Calculated properties

formula; system; functional; remark; oxygen-17 quadrupolar coupling C_Q [MHz]
amorphous-phase InGaZnO4; "O atom (bonded to 2 In and 1 Ga; 2.60 Å from the defect) at an O vacancy (charge +2; the missing O was bonded to 3 In and 1 Zn; nearest metals In at 2.1 Å, Zn at 2.2 Å, In at 2.4 Å, In at 2.9 Å and Ga at 3.0 Å)"; HSE06 on r2SCAN geometries; "such values missed their lab check; a learned potential made the glass"; 6.50